cubic Ba1 Co1 F6 Tl1 (No. 216) by r2SCAN+U -> mass density 6.28 g cm⁻³, energy relative to the most stable decomposition products 62 meV/atom
tetragonal Ba1 I1 Na1 O1 (No. 129) by r²SCAN -> ion-clamped dielectric constant 4.19
cubic Ca1 Si1 Zn1 (No. 216) by HSE06 -> mass density 3.48 g cm⁻³
monoclinic Ag1 Au1 Hg1 S2 (No. 11) by r2SCAN+rVV10 -> net magnetic moment μ 0.00 μ_B/atom
K3Sc(BO3)2 (P-3m1) by r²SCAN -> net magnetic moment μ 0.00 μ_B/atom
PbTa2O6 (P-31m) by the Bethe-Salpeter equation (on r2SCAN's bands) -> BSE-calculated electron–hole binding energy of the lowest-lying spin-singlet exciton 0.361 eV, energy of the lowest singlet exciton relative to the lowest triplet 31.8 meV
hexagonal ordered Cs0.5K2Li0.5Sb (No. 194), gap: G0W0, wavelength: 589, thickness: 50 by r2SCAN+rVV10 with independent particles and G0W0's gap, where absorption reaches 1 per μm -> photon energy at α = 1 × 10⁴ cm⁻¹ 1.79 eV
wurtzite ZnSe (No. 186) by r²SCAN -> ion-clamped dielectric constant 6.29, minimum optical phonon frequency at q = 0 55 1/cm, maximum phonon frequency ω_max at Γ (with NAC) 249 1/cm, average frequency of the IR-active modes 205 1/cm [measured: ZnSe (F-43m): electronic permittivity 5.7]
rhombohedral Bi2 Cl1 Cs1 F6 (No. 166) by r2SCAN+rVV10 -> net magnetic moment μ 0.00 μ_B/atom
trigonal Cl1 Ga2 P1 S1 (No. 156) by r2SCAN+D4 -> CBM effective mass 0.26 m_0
Na3Sc7S12 (C2/m) by a fit to the RPA's screening (on r2SCAN's bands) -> range-separation parameter μ 1.27 Å⁻¹
hexagonal Pb2 Tc1 Zr6 (No. 189) by derived from r2SCAN and from Eliashberg theory (on PBEsol's linear response) -> thermodynamic critical field H_c at 0 K 58 mT
monoclinic B2S3 by r²SCAN -> calculated E_P at the smallest direct gap 0.00 eV
hexagonal ordered ZrSb0.5P0.5 (No. 194) by r²SCAN -> 300 K resistivity of 8-nm-wide square nanowires calculated with the r²SCAN functional 65.7 μΩ·cm
orthorhombic Ge4 Li4 Y3 (No. 71) by r²SCAN -> width of the photon-energy range with indefinite permittivity 0.00 eV, CIELAB chroma 1, lightness L* 73, colour coordinate a* 1, b* component in CIE L*a*b* color space 0.00, minimum plasma frequency over polarization directions 2.19 eV
rhombohedral H1 I3 K4 (No. 160) by r²SCAN -> net magnetic moment μ 0.00 μ_B/atom